Calculated properties

* La3AuAl3Ge2 in P-62m, #189: r²SCAN magnitude of the Au quadrupole coupling constant 66.0 MHz, Au NQR frequency ν_NQR (highest line) 33.0 MHz
* CaAu2SnS4 in I222, #23: r2SCAN+rVV10 magnitude of the Au quadrupole coupling constant 657 MHz, Au NQR frequency ν_NQR (highest line) 329 MHz
* BaAu2GeSe4 in I222, #23: r2SCAN+rVV10 magnitude of the Au quadrupole coupling constant 519 MHz, Au NQR frequency ν_NQR (highest line) 260 MHz, EFG asymmetry (Ge) 0.26
* CuAu4Zn3 in I4/mmm, #139: r²SCAN magnitude of the Au quadrupole coupling constant 68.3 MHz, Au NQR frequency ν_NQR (highest line) 35.5 MHz
* CaHgPb in P63/mmc, #194: r²SCAN magnitude of the Hg quadrupole coupling constant 212 MHz, Hg NQR frequency ν_NQR (highest line) 106 MHz
* BaIrZn2In in P4/mmm, #123: r²SCAN magnitude of the Ir quadrupole coupling constant 100 MHz, Ir NQR frequency ν_NQR (highest line) 50.0 MHz
* Cu2HgI3Br in Cm: r2SCAN+rVV10 magnitude of the Hg quadrupole coupling constant 104 MHz, Hg NQR frequency ν_NQR (highest line) 53.9 MHz
* NiAuAl2 in P4/mmm: r²SCAN magnitude of the Au quadrupole coupling constant 5.08 MHz, Au NQR frequency ν_NQR (highest line) 2.54 MHz
* Hg3HfSe2F6 in P-3m1: r²SCAN magnitude of the Hf quadrupole coupling constant 426 MHz, Hf NQR frequency ν_NQR (highest line) 91.4 MHz
* CeCuAsH in P-3m1, #164: r²SCAN magnitude of the As quadrupole coupling constant 19.3 MHz, As NQR frequency ν_NQR (highest line) 9.66 MHz, hydrogen electric field gradient (Vzz) 0.31 ×10²¹ V/m², EFG asymmetry (H) 0.00, magnitude of the H quadrupole coupling constant 0.021 MHz, H NQR frequency ν_NQR (highest line) 0.016 MHz
* HfRhPdAu in Pmmm: r²SCAN magnitude of the Au quadrupole coupling constant 127 MHz, Au NQR frequency ν_NQR (highest line) 72.5 MHz
* LiAuBr4 in P21/c: r2SCAN+rVV10 magnitude of the Au quadrupole coupling constant 40.5 MHz, Au NQR frequency ν_NQR (highest line) 21.5 MHz
* LaAuIn3 in I4mm, #107: r²SCAN magnitude of the Au quadrupole coupling constant 62.3 MHz, Au NQR frequency ν_NQR (highest line) 31.2 MHz
* Ba2Pd3AuGe4 in P-4m2, #115: r²SCAN magnitude of the Au quadrupole coupling constant 136 MHz, Au NQR frequency ν_NQR (highest line) 67.8 MHz
* NbRh6Ir2 in C2/m: r²SCAN magnitude of the Ir quadrupole coupling constant 49.1 MHz, Ir NQR frequency ν_NQR (highest line) 24.9 MHz
* La3Cu2Au in P-3m1, #164: r²SCAN magnitude of the Au quadrupole coupling constant 14.7 MHz, Au NQR frequency ν_NQR (highest line) 7.35 MHz
* PdAu2Sn4 in R-3m, #166: r²SCAN magnitude of the Au quadrupole coupling constant 102 MHz, Au NQR frequency ν_NQR (highest line) 51.1 MHz
* La2Os2Cl in P63/mmc, #194: r2SCAN+rVV10 magnitude of the Os quadrupole coupling constant 185 MHz, Os NQR frequency ν_NQR (highest line) 92.6 MHz
* BaSrCa2Cu in P4/mmm, #123: r²SCAN magnitude of the Sr quadrupole coupling constant 59.0 MHz, Sr NQR frequency ν_NQR (highest line) 9.83 MHz, calcium electric field gradient (Vzz) -3.74 ×10²¹ V/m², EFG asymmetry (Ca) 0.01, magnitude of the Ca quadrupole coupling constant 3.68 MHz, Ca NQR frequency ν_NQR (highest line) 0.790 MHz
* AuHfN in R-3m, #166: r²SCAN magnitude of the Hf quadrupole coupling constant 1475 MHz, Hf NQR frequency ν_NQR (highest line) 316 MHz
* NiIrCuGa in Pmmm, #47: r²SCAN magnitude of the Ir quadrupole coupling constant 344 MHz, Ir NQR frequency ν_NQR (highest line) 178 MHz
* Rb3NaAu2Sb2 in Pm, #6: r2SCAN+rVV10 magnitude of the Au quadrupole coupling constant 642 MHz, Au NQR frequency ν_NQR (highest line) 322 MHz
* Cs3RbAu2Bi2 in Pm: r2SCAN+rVV10 magnitude of the Au quadrupole coupling constant 610 MHz, Au NQR frequency ν_NQR (highest line) 307 MHz
* ScCo4Al8 in I4/mmm, #139: r²SCAN magnitude of the Co quadrupole coupling constant 53.6 MHz, Co NQR frequency ν_NQR (highest line) 10.8 MHz
* Ca2IrGa7 in P-4m2, #115: r²SCAN magnitude of the Ir quadrupole coupling constant 403 MHz, Ir NQR frequency ν_NQR (highest line) 202 MHz
* MgOsO4 in Cmmm, #65: r²SCAN magnitude of the Os quadrupole coupling constant 183 MHz, Os NQR frequency ν_NQR (highest line) 92.0 MHz
* CaAg2Au in P21/c, #14: r²SCAN magnitude of the Au quadrupole coupling constant 224 MHz, Au NQR frequency ν_NQR (highest line) 118 MHz
* C3H10Br3HgN in P21/c, #14: r2SCAN+rVV10 magnitude of the Hg quadrupole coupling constant 331 MHz, Hg NQR frequency ν_NQR (highest line) 166 MHz
* NbAu2Zn in P4/mmm, #123: r²SCAN magnitude of the Au quadrupole coupling constant 16.9 MHz, Au NQR frequency ν_NQR (highest line) 8.47 MHz
* Ca2AuZn3Al4 in P-4m2, #115: r²SCAN magnitude of the Au quadrupole coupling constant 113 MHz, Au NQR frequency ν_NQR (highest line) 56.4 MHz
* LaPdAgAu in R3m, #160: r²SCAN magnitude of the Au quadrupole coupling constant 241 MHz, Au NQR frequency ν_NQR (highest line) 121 MHz
* Rb2OsCl5F in I4mm, #107: r2SCAN+rVV10 magnitude of the Os quadrupole coupling constant 578 MHz, Os NQR frequency ν_NQR (highest line) 289 MHz